Simulation summary

CsRbSiTe3 in C2/m by r2SCAN+rVV10 -> distance to the next valence band 0.07 eV
C4H8N2O3 in P21 by r2SCAN+rVV10 -> distance to the next valence band 0.00 eV